Computed values

HSE06 at r2SCAN's lattice run on baddeleyite-type HfO2, S–C defect pair (S_O–C_O), net charge +2, oxygen site of coordination number 3, defect symmetry C1 (remark: the structure may be metastable in r2SCAN) finished: length of the defect's C-O bond = 1.495 Å
r²SCAN run on alpha-quartz SiO2, K–C defect pair (K_i–C_Si), C1 geometry, q = 0 finished: defect bond length d_C-O (shortest) = 1.323 Å, net spin magnetic moment = 1 Bohr magnetons